Relaxed structures from a DFT study of these cases:
- P on Si's site with added H near the interface of HfO2/SiO2 on Si(001)
- P on Si's site near the interface of HfO2/SiO2 on Si(001)

They can include metastable forms and reference structures, such as a clean host or a free molecule. Learned potentials proposed many of the starting structures, and made any amorphous part.

A periodic cell (H5Hf33O130PSi121), relaxed in r2SCAN:
290
Lattice="10.8885 0 0 0 10.8885 0 1.0762 -0.3654 37.9438" pbc="T T T"
O 2.864 2.726 0.136
O 8.334 8.107 0.187
Si 4.05 3.844 0.283
Si 9.477 9.265 0.253
Si 1.601 1.731 0.413
Si 2.025 7.05 0.358
Si 4.115 9.395 0.412
Si 7.212 6.971 0.486
Si 7.524 1.794 0.552
Si 9.191 3.579 0.591
Si 0.267 8.146 1.526
Si 2.835 0.052 1.619
Si 8.496 0.019 1.7
Si 5.685 2.755 1.65
Si 3.046 5.463 1.705
Si 5.644 8.198 1.731
Si 0.11 2.766 1.845
Si 8.319 5.383 1.788
Si 4.289 1.357 3
Si 9.814 6.79 2.976
Si 1.547 9.521 2.999
Si 7.039 9.582 3.032
Si 6.937 4.09 3.142
Si 1.579 4.156 3.058
Si 4.346 6.811 3.117
Si 9.794 1.293 3.183
Si 8.427 8.176 4.319
Si 5.62 -0.026 4.421
Si 2.939 2.745 4.382
Si 8.359 2.701 4.43
Si 0.232 5.479 4.433
Si 2.947 8.208 4.401
Si 5.657 5.468 4.501
Si 0.269 10.835 4.482
Si 7.108 6.817 5.727
Si 1.628 1.357 5.785
Si 6.977 1.361 5.762
Si 4.27 4.105 5.807
Si 9.753 4.078 5.769
Si 1.57 6.869 5.768
Si 9.732 9.503 5.777
Si 4.359 9.436 5.865
Si 2.978 -0.009 7.138
Si 8.361 0.011 7.095
Si 0.229 2.715 7.114
Si 5.636 2.723 7.13
Si 8.399 5.447 7.135
Si 2.873 5.475 7.138
Si 11.079 8.16 7.152
Si 5.844 7.975 7.328
H 6.665 6.909 8.296
Si 4.299 1.383 8.513
Si 9.714 1.369 8.468
Si 1.544 4.108 8.505
Si 6.988 4.101 8.464
P 4.178 6.8 8.518
Si 9.722 6.816 8.527
Si 1.556 9.54 8.47
Si 7.053 9.592 8.533
Si 11.053 -0.015 9.826
Si 8.325 2.714 9.838
Si 2.955 2.791 9.836
Si 5.644 5.506 9.806
Si 5.685 0.048 9.864
Si 11.069 5.446 9.878
Si 2.894 8.178 9.856
Si 8.378 8.203 9.888
Si 1.554 1.388 11.067
Si 4.317 4.142 11.245
Si 9.661 4.083 11.192
Si 1.558 6.804 11.229
Si 6.974 6.85 11.212
Si 4.354 9.526 11.175
Si 7.019 1.37 11.289
Si 9.715 9.545 11.278
Si 2.95 0.073 12.384
Si 11.049 2.661 12.43
Si 5.666 2.751 12.643
Si 2.958 5.517 12.608
Si 8.306 5.461 12.565
Si 5.67 8.191 12.639
Si 11.106 8.182 12.592
Si 8.326 -0.03 12.697
Si 1.515 4.047 13.711
Si 1.665 9.61 13.758
Si 4.266 1.316 13.906
Si 9.778 1.332 13.931
Si 9.709 6.817 13.921
Si 6.995 4.124 14.037
Si 4.241 6.929 14.052
Si 6.996 9.496 14.159
Si 2.615 2.52 15.061
Si 10.919 5.19 15.069
Si 0.55 0.19 15.171
Si 8.717 2.971 15.193
Si 3.278 8.787 15.232
Si 5.089 10.421 15.239
Si 5.837 5.775 15.317
Si 8.231 7.852 15.462
O 1.562 1.395 15.615
O 9.83 4.091 15.682
O 7.047 6.774 15.771
H 0.818 5.83 16.146
O 3.057 3.333 16.398
O 8.172 2.187 16.521
H 5.361 -0.015 16.634
O 11.192 10.253 16.572
O 5.093 5.426 16.725
O 2.488 8.663 16.698
O 8.908 8.103 16.947
Si 1.278 9.368 17.546
Si 2.586 3.386 17.948
O 6.473 3.571 17.875
Si 7.851 2.729 18.012
O 10.022 5.919 17.986
O 1.062 3.985 18.067
Si 5.304 4.66 18.124
Si 9.78 7.51 18.193
O 11.219 8.248 18.228
O 9.219 3.478 18.503
O 2.673 1.901 18.556
O 3.82 4.213 18.635
Si 10.497 4.502 18.643
O 1.953 10.267 18.708
O 7.426 1.527 18.98
O 5.938 5.583 19.296
Si 2.065 0.775 19.527
O 8.997 7.75 19.624
O 0.567 1.303 19.894
O 6.664 10.087 19.985
O 10.725 4.755 20.213
Si 7.528 0.562 20.258
O 9.127 0.279 20.426
Si 6.385 5.2 20.808
O 2.934 0.602 20.873
Si 10.386 1.052 21.054
O 7.83 4.544 21.076
Si 9.196 8.005 21.219
Hf 5.997 8.816 21.316
O 5.284 4.167 21.44
O 6.382 6.675 21.508
O 10.368 8.966 21.575
O 7.081 1.221 21.655
O 3.253 5.771 21.662
Hf 9.719 4.481 21.825
O 10.026 2.434 21.9
O 4.145 8.245 21.878
O 9.321 6.595 22.074
O 1.547 7.708 22.149
O 7.858 8.586 22.051
O 2.85 3.156 22.17
Si 3.888 4.379 22.194
O 11.034 0.293 22.334
Si 3.012 7.198 22.368
O 5.388 10.293 22.578
Hf 3.149 1.048 22.788
O 11.292 4.827 23.143
Hf 0.689 9.246 23.12
Hf 7.582 6.651 23.331
O 2.58 9.969 23.285
Hf 6.577 0.862 23.541
O 4.902 1.973 23.586
O 1.588 1.824 23.731
O 6.47 5.023 23.817
O 3.838 4.616 23.851
O 8.859 4.878 23.947
Hf 10.432 1.552 23.957
O 8.407 1.995 24.009
O 3.345 7.222 24.043
O 5.879 7.631 24.035
Hf 4.434 9.207 24.126
Hf 1.844 3.839 24.172
Hf 10.429 6.044 24.732
O 11.46 7.84 24.656
O 10.634 10.613 24.732
O 8.729 7.464 24.786
O 6.219 10.158 24.893
Hf 7.502 3.62 25.011
Hf 5.04 5.937 24.982
O 3.715 0.347 25.055
O 10.998 3.085 25.257
O 6.58 1.683 25.549
O 1.378 5.492 25.464
Hf 4.541 2.21 25.723
O 2.715 3.021 25.897
O 5.587 4.024 25.927
Hf 2.154 7.328 26.007
O 3.714 8.783 26.028
O 6.699 6.282 26.322
O 3.758 6.034 26.505
O 8.602 9.779 26.521
O 9.788 6.004 26.606
Hf 6.818 -0.236 26.758
O 1.455 0.785 26.846
Hf 8.297 7.596 26.782
Hf 10.521 10.431 26.787
O 7.995 3.767 26.904
O 1.279 9.129 26.866
Hf 3.019 10.483 26.903
O 9.923 1.463 27.031
Hf 0.937 2.724 27.156
O 4.69 0.897 27.351
O 6.494 8.824 27.556
Hf 6.508 4.924 27.89
O 9.971 7.953 28.019
O 1.943 6.912 28.067
O 7.265 1.141 28.191
O 10.388 3.922 28.2
O 2.24 3.799 28.316
Hf 8.875 2.504 28.376
O 4.905 3.673 28.449
Hf 3.376 5.48 28.489
O 8.021 6.18 28.546
Hf 9.954 5.863 28.749
O 5.222 6.396 28.844
O 2.771 9.729 28.864
O 10.619 10.342 28.87
Hf 0.833 8.52 28.974
Hf 5.597 1.886 29.204
O 0.925 1.875 29.345
O 7.298 3.478 29.402
Hf 5.764 8.335 29.387
O 5.408 10.493 29.658
O 3.727 1.514 29.895
O 11.068 6.944 30.11
Hf 2.356 2.978 30.198
O 9.278 1.888 30.27
O 2.906 5.12 30.377
O 7.378 8.208 30.367
Hf 3.603 10.37 30.519
Hf 10.899 0.498 30.581
O 9.537 4.672 30.739
O 4.403 8.478 30.886
O 0.922 9.369 30.881
O 5.851 2.508 31.237
Hf 7.928 3.252 31.393
O 1.942 0.866 31.603
O 1.055 3.696 31.651
Si 7.71 8.409 31.935
Si 10.577 4.511 31.957
O 3.504 3.388 32.068
O 7.072 4.933 32.075
Hf 11.164 7.875 32.137
O 9.172 7.85 32.196
O 9.881 0.097 32.271
O 2.395 7.219 32.253
O 7.461 9.958 32.305
Si 4.831 2.604 32.512
Hf 2.515 5.191 32.457
O 7.809 1.712 32.624
O 11.235 5.822 32.62
O 3.207 9.843 32.694
O 6.502 7.596 32.756
Si 8.408 0.251 32.916
O 4.257 1.121 32.881
O 4.724 5.95 32.941
Si 2.743 0.481 32.991
Hf 4.055 7.959 32.954
O 9.761 3.598 33.062
Si 6.374 5.943 33.092
O 5.44 3.316 33.847
O 11.195 8.722 33.928
O 1.923 0.78 34.313
O 2.436 5.204 34.417
O 8.264 0.067 34.539
O 7.184 5.838 34.505
Si 9.981 3.441 34.724
O 3.411 7.625 34.81
O 11.507 2.884 35.067
O 8.785 2.512 35.249
O 9.256 7.468 35.238
O 3.486 2.539 35.328
O 9.636 4.915 35.278
Si 1.954 1.957 35.442
Si 5.114 2.794 35.375
Si 2.441 6.458 35.436
Si 10.753 8.139 35.359
O 6.198 1.564 35.515
Si 8.483 6.061 35.47
Si 7.812 1.241 35.552
O 11.821 6.982 35.727
O 5.447 3.795 36.62
O 10.807 9.223 36.599
O 1.864 1.266 36.907
O 2.878 5.892 36.897
O 7.865 5.994 36.971
O 8.162 0.779 37.05
H 10.756 3.641 37.209
H 5.838 9.614 37.15
O 4.117 7.89 37.867

A periodic cell (H5Hf33O130PSi121), relaxed in r2SCAN:
290
Lattice="10.8885 0 0 0 10.8885 0 1.0762 -0.3654 37.9438" pbc="T T T"
O 2.882 2.764 0.116
O 8.35 8.146 0.175
Si 9.496 9.301 0.233
Si 4.058 3.895 0.254
Si 2.048 7.086 0.346
Si 1.622 1.766 0.4
Si 4.144 9.425 0.397
Si 7.543 1.835 0.54
Si 7.239 7 0.479
Si 9.22 3.613 0.582
Si 0.29 8.183 1.502
Si 2.863 0.089 1.596
Si 5.709 2.837 1.611
Si 8.524 0.058 1.681
Si 3.059 5.497 1.699
Si 5.67 8.228 1.722
Si 0.136 2.801 1.84
Si 8.356 5.419 1.783
Si 4.305 1.448 2.94
Si 9.859 6.824 2.964
Si 1.564 9.56 2.974
Si 7.077 9.613 3.01
Si 6.957 4.141 3.134
Si 1.596 4.194 3.061
Si 4.375 6.835 3.106
Si 9.815 1.327 3.175
Si 5.673 0.102 4.318
Si 8.481 8.207 4.303
Si 8.376 2.742 4.417
Si 2.96 2.786 4.379
Si 0.265 5.521 4.448
Si 2.952 8.224 4.366
Si 0.292 -0.023 4.47
Si 5.683 5.51 4.516
Si 7.15 6.882 5.717
Si 4.327 9.633 5.676
Si 1.628 1.396 5.777
Si 7.013 1.397 5.764
Si 4.297 4.132 5.813
Si 9.755 4.115 5.764
Si 1.623 6.888 5.798
Si 9.771 9.528 5.776
Si 5.81 8.343 6.944
Si 2.981 0.032 7.134
Si 8.387 0.02 7.098
Si 5.652 2.739 7.133
Si 11.078 2.705 7.119
Si 8.406 5.482 7.138
Si 2.869 5.428 7.167
Si 0.215 8.174 7.158
H 4.925 7.421 7.699
Si 4.321 1.386 8.52
Si 9.714 1.356 8.48
Si 1.515 4.067 8.487
Si 6.999 4.116 8.474
Si 9.751 6.816 8.535
Si 1.603 9.528 8.477
Si 7.06 9.581 8.486
P 3.685 6.202 9.133
Si 11.066 -0.038 9.829
Si 8.331 2.716 9.849
Si 2.949 2.773 9.839
Si 5.695 0.021 9.857
Si 5.63 5.382 9.927
Si 11.088 5.44 9.887
Si 2.892 8.161 9.924
Si 8.36 8.179 9.865
Si 1.561 1.364 11.082
Si 9.67 4.081 11.199
Si 6.967 6.826 11.216
Si 4.364 9.517 11.191
Si 7.01 1.356 11.295
Si 4.311 4.044 11.328
Si 1.523 6.822 11.274
Si 9.692 9.527 11.275
Si 2.953 0.049 12.407
Si 11.051 2.646 12.436
Si 8.303 5.444 12.575
Si 2.947 5.5 12.606
Si 11.045 8.163 12.633
Si 8.314 -0.044 12.696
Si 5.659 2.672 12.714
Si 5.665 8.168 12.65
Si 1.517 4.028 13.722
Si 1.647 9.587 13.765
Si 9.773 1.311 13.931
Si 4.257 1.26 13.966
Si 6.995 4.102 14.049
Si 9.679 6.791 13.962
Si 4.227 6.893 14.056
Si 6.988 9.472 14.169
Si 2.604 2.498 15.081
Si 10.92 5.167 15.083
Si 0.542 0.172 15.179
Si 8.72 2.953 15.2
Si 3.255 8.741 15.239
Si 5.822 5.75 15.327
Si 5.072 10.358 15.274
Si 8.206 7.828 15.485
O 1.533 1.391 15.637
O 9.841 4.059 15.7
O 7.008 6.769 15.804
H 0.822 5.808 16.158
O 3.043 3.322 16.413
O 8.164 2.172 16.525
O 11.181 10.229 16.576
H 5.349 -0.102 16.676
O 5.072 5.389 16.729
O 2.464 8.62 16.706
O 8.884 8.092 16.967
Si 1.263 9.343 17.551
O 6.46 3.548 17.892
Si 7.842 2.711 18.017
Si 2.574 3.371 17.961
O 10.007 5.903 17.989
O 1.051 3.968 18.081
Si 5.291 4.638 18.133
Si 9.762 7.493 18.204
O 11.2 8.233 18.244
O 9.207 3.462 18.513
O 2.664 1.882 18.562
Si 10.484 4.488 18.648
O 3.808 4.194 18.653
O 1.947 10.246 18.707
O 7.424 1.5 18.977
O 5.928 5.569 19.297
Si 2.055 0.753 19.527
O 8.982 7.73 19.636
O 11.444 1.281 19.892
O 6.657 10.069 19.988
O 10.713 4.748 20.218
Si 7.521 0.544 20.26
O 9.118 0.26 20.437
Si 6.377 5.189 20.809
O 2.922 0.584 20.876
Si 10.378 1.037 21.056
O 7.823 4.535 21.08
Si 9.188 7.992 21.227
Hf 5.99 8.801 21.32
O 5.278 4.156 21.443
O 6.375 6.663 21.51
O 10.36 8.956 21.579
O 7.07 1.211 21.652
O 3.246 5.76 21.664
Hf 9.71 4.468 21.827
O 10.021 2.422 21.899
O 4.136 8.235 21.879
O 9.317 6.584 22.084
O 7.851 8.574 22.06
O 2.842 3.146 22.169
Si 3.881 4.368 22.194
O 1.539 7.697 22.152
O 11.03 0.283 22.337
Si 3.004 7.188 22.369
O 5.38 10.283 22.578
Hf 3.141 1.037 22.787
O 11.284 4.818 23.144
Hf 0.683 9.237 23.121
Hf 7.575 6.641 23.334
O 2.574 9.959 23.288
Hf 6.57 0.853 23.539
O 4.896 1.965 23.583
O 1.582 1.815 23.733
O 6.462 5.013 23.818
O 3.832 4.604 23.852
Hf 10.427 1.543 23.958
O 8.401 1.987 24.007
O 8.852 4.869 23.952
O 3.338 7.212 24.045
O 5.871 7.622 24.035
Hf 4.428 9.199 24.126
Hf 1.837 3.831 24.171
Hf 10.423 6.038 24.73
O 11.454 7.834 24.659
O 10.627 10.606 24.733
O 8.723 7.46 24.785
O 6.212 10.151 24.893
Hf 7.496 3.612 25.01
Hf 5.032 5.929 24.982
O 3.709 0.341 25.053
O 10.993 3.078 25.257
O 6.573 1.676 25.546
O 1.373 5.485 25.463
Hf 4.534 2.207 25.717
O 2.709 3.015 25.898
O 5.58 4.017 25.93
Hf 2.148 7.322 26.006
O 3.708 8.777 26.028
O 6.693 6.279 26.319
O 3.753 6.029 26.505
O 8.595 9.778 26.52
O 9.784 6.002 26.605
Hf 6.811 -0.237 26.756
O 1.448 0.781 26.847
Hf 8.292 7.595 26.779
Hf 10.514 10.426 26.787
O 7.99 3.765 26.902
O 1.274 9.127 26.864
Hf 3.013 10.48 26.899
O 9.918 1.459 27.031
Hf 0.934 2.721 27.155
O 4.683 0.898 27.348
O 6.489 8.822 27.553
Hf 6.505 4.924 27.888
O 9.969 7.956 28.013
O 1.938 6.91 28.066
O 7.261 1.141 28.189
O 10.385 3.921 28.198
O 2.236 3.8 28.316
Hf 8.871 2.503 28.373
O 4.9 3.678 28.454
Hf 3.375 5.48 28.489
O 8.019 6.182 28.544
Hf 9.952 5.864 28.744
O 5.22 6.397 28.844
O 2.768 9.727 28.86
O 10.614 10.342 28.872
Hf 0.831 8.522 28.97
Hf 5.593 1.888 29.2
O 0.923 1.876 29.344
O 7.296 3.481 29.398
Hf 5.764 8.337 29.384
O 5.404 10.493 29.654
O 3.724 1.515 29.894
O 11.064 6.948 30.107
Hf 2.354 2.98 30.197
O 9.276 1.891 30.268
O 2.902 5.123 30.377
O 7.381 8.218 30.364
Hf 3.599 10.371 30.514
Hf 10.897 0.5 30.58
O 9.537 4.677 30.732
O 4.4 8.48 30.881
O 0.925 9.373 30.878
O 5.85 2.512 31.23
Hf 7.927 3.257 31.388
O 1.941 0.869 31.602
O 1.054 3.698 31.648
Si 10.576 4.516 31.95
Si 7.712 8.418 31.932
O 3.502 3.392 32.065
O 7.076 4.941 32.073
Hf 11.167 7.877 32.129
O 2.397 7.221 32.249
O 9.174 7.858 32.195
O 9.88 0.105 32.273
O 7.462 9.965 32.307
Si 4.831 2.608 32.505
Hf 2.513 5.195 32.455
O 7.807 1.721 32.622
O 11.236 5.825 32.614
O 3.209 9.848 32.69
O 6.503 7.603 32.751
Si 8.407 0.26 32.916
O 4.259 1.126 32.88
O 4.728 5.955 32.942
Hf 4.059 7.964 32.947
Si 2.745 0.485 32.988
O 9.759 3.606 33.055
Si 6.379 5.95 33.09
O 5.447 3.326 33.833
O 11.207 8.731 33.916
O 1.928 0.789 34.313
O 2.438 5.217 34.417
O 8.259 0.083 34.54
O 7.192 5.852 34.503
Si 9.985 3.455 34.715
O 3.416 7.64 34.804
O 11.509 2.897 35.056
O 8.787 2.532 35.245
O 9.265 7.485 35.23
O 3.489 2.559 35.314
O 9.646 4.931 35.268
Si 10.763 8.156 35.349
Si 1.959 1.974 35.432
Si 5.115 2.818 35.362
Si 2.447 6.475 35.431
Si 7.812 1.262 35.55
O 6.199 1.591 35.522
Si 8.494 6.078 35.463
O 11.828 6.999 35.729
O 5.444 3.842 36.59
O 10.821 9.252 36.578
O 1.873 1.295 36.902
O 2.894 5.917 36.893
O 8.171 0.805 37.048
O 7.886 6.014 36.969
H 5.873 9.64 37.136
H 10.787 3.678 37.201
O 4.149 7.918 37.852

A periodic cell (H5Hf33O130PSi121, charge +1, net moment 1 μB), relaxed in r2SCAN:
290
Lattice="10.8885 0 0 0 10.8885 0 1.0762 -0.3654 37.9438" pbc="T T T"
O 2.842 2.711 0.15
O 8.305 8.102 0.199
Si 9.452 9.254 0.237
Si 4.026 3.832 0.265
Si 1.988 7.017 0.343
Si 1.574 1.716 0.387
Si 4.09 9.361 0.375
Si 7.503 1.781 0.537
Si 7.179 6.962 0.461
Si 9.169 3.565 0.572
Si 0.228 8.124 1.517
Si 2.809 0.019 1.564
Si 5.665 2.753 1.635
Si 8.477 0.006 1.692
Si 3.02 5.442 1.695
Si 5.622 8.19 1.719
Si 0.083 2.747 1.825
Si 8.272 5.364 1.756
Si 4.261 1.321 2.929
Si 1.548 4.136 3.034
Si 9.739 6.775 2.953
Si 1.522 9.511 2.968
Si 7.026 9.562 3.029
Si 6.91 4.088 3.138
Si 4.332 6.792 3.096
Si 9.772 1.283 3.174
Si 2.91 2.678 4.306
Si 5.624 0.003 4.379
Si 8.335 2.695 4.419
Si 0.164 5.462 4.376
Si 2.907 8.171 4.359
Si 8.386 8.155 4.36
Si 5.625 5.459 4.511
Si 0.25 10.818 4.464
Si 4.242 4.005 5.711
Si 1.497 6.842 5.696
Si 1.597 1.351 5.763
Si 6.973 1.36 5.773
Si 9.72 4.075 5.756
Si 7.043 6.81 5.807
Si 4.264 9.521 5.767
Si 9.735 9.488 5.782
Si 2.68 5.246 6.88
Si 8.379 0.009 7.095
Si 5.627 2.734 7.127
Si 11.077 2.692 7.109
Si 2.957 0.027 7.15
Si 8.407 5.45 7.155
Si 0.211 8.151 7.153
Si 5.732 8.256 7.154
H 3.658 6.162 7.818
Si 4.323 1.386 8.521
Si 9.717 1.353 8.483
Si 1.513 4.061 8.49
Si 6.994 4.105 8.478
Si 9.755 6.813 8.535
Si 1.599 9.519 8.479
Si 7.081 9.593 8.531
P 4.599 7.099 8.793
Si 11.092 -0.018 9.834
Si 2.973 2.8 9.829
Si 5.719 0.062 9.878
Si 8.355 2.734 9.854
Si 5.742 5.484 9.946
Si 11.113 5.454 9.877
Si 8.411 8.198 9.891
Si 2.995 8.259 9.937
Si 1.588 1.401 11.081
Si 9.704 4.104 11.205
Si 1.622 6.813 11.219
Si 7.052 1.388 11.303
Si 4.319 4.137 11.278
Si 7.066 6.863 11.29
Si 4.405 9.603 11.257
Si 9.744 9.556 11.285
Si 2.991 0.138 12.44
Si 11.078 2.671 12.438
Si 2.987 5.534 12.637
Si 8.397 5.478 12.623
Si 11.156 8.191 12.585
Si 8.357 -0.017 12.711
Si 5.706 2.767 12.667
Si 5.714 8.214 12.671
Si 1.544 4.052 13.723
Si 1.702 9.63 13.761
Si 9.811 1.344 13.943
Si 4.311 1.356 13.964
Si 9.789 6.84 13.967
Si 7.041 4.144 14.054
Si 4.28 6.947 14.073
Si 7.035 9.515 14.189
Si 2.641 2.542 15.093
Si 10.975 5.195 15.11
Si 0.579 0.196 15.183
Si 8.751 2.979 15.215
Si 3.304 8.802 15.249
Si 5.874 5.788 15.337
Si 5.124 10.435 15.271
Si 8.276 7.873 15.486
O 1.595 1.399 15.617
O 9.869 4.098 15.688
O 7.093 6.786 15.761
H 0.897 5.803 16.186
O 3.05 3.373 16.419
O 8.198 2.192 16.53
O 11.213 10.253 16.571
H 5.397 -0.018 16.669
O 5.121 5.446 16.733
O 2.505 8.669 16.699
O 8.935 8.129 16.965
Si 1.298 9.377 17.56
O 6.478 3.571 17.855
Si 7.859 2.737 18.025
Si 2.591 3.41 17.978
O 10.04 5.933 17.977
O 1.067 4 18.089
Si 5.323 4.669 18.136
Si 9.801 7.521 18.216
O 11.243 8.257 18.239
O 9.221 3.5 18.503
O 2.687 1.919 18.566
O 3.833 4.238 18.643
Si 10.5 4.521 18.663
O 1.982 10.288 18.699
O 7.429 1.533 18.982
O 5.969 5.585 19.297
Si 2.08 0.789 19.539
O 9.01 7.754 19.633
O 0.576 1.305 19.89
O 6.67 10.09 19.982
O 10.721 4.783 20.226
Si 7.534 0.563 20.263
O 9.136 0.287 20.417
Si 6.393 5.206 20.821
O 2.948 0.608 20.878
Si 10.393 1.057 21.053
O 7.834 4.543 21.084
Si 9.199 8.012 21.233
Hf 5.998 8.825 21.324
O 5.284 4.175 21.437
O 6.39 6.683 21.511
O 10.372 8.976 21.575
O 7.088 1.221 21.658
O 3.252 5.774 21.661
Hf 9.718 4.485 21.844
O 10.033 2.441 21.895
O 4.146 8.248 21.871
O 9.321 6.602 22.082
O 1.549 7.714 22.145
O 7.861 8.597 22.058
O 2.852 3.159 22.169
Si 3.888 4.384 22.195
O 11.04 0.299 22.333
Si 3.013 7.203 22.366
O 5.384 10.302 22.581
Hf 3.154 1.053 22.8
O 11.295 4.835 23.148
Hf 0.693 9.25 23.122
Hf 7.583 6.661 23.34
O 2.583 9.973 23.285
Hf 6.579 0.866 23.547
O 4.906 1.981 23.591
O 1.588 1.83 23.734
O 6.471 5.03 23.817
O 3.838 4.621 23.851
O 8.861 4.883 23.948
Hf 10.433 1.555 23.958
O 8.408 2.003 24.006
O 3.346 7.228 24.042
O 5.878 7.639 24.035
Hf 4.433 9.214 24.13
Hf 1.846 3.844 24.176
Hf 10.43 6.048 24.738
O 11.463 7.842 24.656
O 10.632 10.615 24.729
O 8.732 7.471 24.792
O 6.218 10.162 24.893
Hf 7.502 3.625 25.011
Hf 5.039 5.943 24.981
O 3.714 0.354 25.054
O 10.996 3.09 25.255
O 1.379 5.495 25.47
O 6.582 1.686 25.552
Hf 4.542 2.218 25.728
O 2.715 3.024 25.898
O 5.586 4.029 25.925
Hf 2.154 7.332 26.007
O 3.713 8.789 26.03
O 6.697 6.285 26.32
O 3.758 6.039 26.504
O 8.599 9.78 26.522
O 9.785 6.003 26.609
Hf 6.815 -0.237 26.76
O 1.449 0.788 26.844
Hf 8.293 7.599 26.786
Hf 10.517 10.433 26.783
O 7.991 3.768 26.905
O 1.274 9.131 26.864
Hf 3.014 10.488 26.902
O 9.917 1.465 27.026
Hf 0.93 2.726 27.152
O 4.686 0.898 27.352
O 6.492 8.822 27.555
Hf 6.501 4.925 27.887
O 9.966 7.951 28.021
O 1.938 6.913 28.067
O 7.26 1.138 28.193
O 10.382 3.92 28.203
O 2.232 3.797 28.316
Hf 8.868 2.502 28.372
O 4.896 3.67 28.44
Hf 3.369 5.479 28.484
O 8.014 6.178 28.547
Hf 9.946 5.861 28.747
O 5.214 6.392 28.844
O 2.762 9.728 28.861
O 10.612 10.342 28.866
Hf 0.826 8.519 28.97
Hf 5.588 1.885 29.197
O 0.913 1.873 29.343
O 7.286 3.474 29.399
Hf 5.754 8.332 29.382
O 5.397 10.486 29.654
O 3.718 1.512 29.895
O 11.06 6.943 30.112
Hf 2.345 2.973 30.193
O 9.265 1.886 30.27
O 2.896 5.118 30.374
O 7.369 8.206 30.363
Hf 3.595 10.367 30.513
Hf 10.887 0.495 30.576
O 9.521 4.668 30.74
O 4.392 8.474 30.887
O 0.911 9.367 30.879
O 5.841 2.5 31.235
Hf 7.915 3.245 31.384
O 1.932 0.862 31.598
O 1.043 3.694 31.648
Si 7.695 8.408 31.931
Si 10.564 4.508 31.954
O 3.49 3.384 32.065
O 7.055 4.928 32.065
Hf 11.147 7.871 32.122
O 9.156 7.848 32.202
O 9.868 0.091 32.269
O 2.378 7.217 32.254
O 7.444 9.956 32.304
Hf 2.5 5.189 32.442
Si 4.817 2.599 32.503
O 7.799 1.713 32.633
O 11.219 5.819 32.619
O 6.484 7.593 32.75
O 3.196 9.84 32.698
Si 8.395 0.248 32.909
O 4.243 1.121 32.889
O 4.705 5.945 32.935
Hf 4.039 7.956 32.947
Si 2.73 0.477 32.984
O 9.748 3.595 33.063
Si 6.355 5.94 33.075
O 5.424 3.315 33.842
O 11.186 8.716 33.923
O 1.904 0.78 34.305
O 2.413 5.188 34.411
O 8.252 0.06 34.536
O 7.165 5.833 34.493
Si 9.962 3.438 34.717
O 3.398 7.608 34.816
O 11.487 2.885 35.073
O 9.239 7.464 35.24
O 3.469 2.533 35.338
O 8.774 2.508 35.264
O 9.615 4.909 35.285
Si 10.74 8.13 35.345
Si 1.934 1.957 35.425
Si 5.096 2.788 35.36
Si 8.462 6.058 35.45
Si 2.42 6.443 35.422
Si 7.795 1.236 35.539
O 6.181 1.562 35.517
O 11.806 6.977 35.736
O 5.423 3.788 36.616
O 10.784 9.215 36.595
O 1.837 1.262 36.894
O 2.841 5.858 36.891
O 8.132 0.766 37.047
O 7.829 5.998 36.952
H 5.821 9.561 37.11
H 10.745 3.636 37.199
O 4.091 7.848 37.867
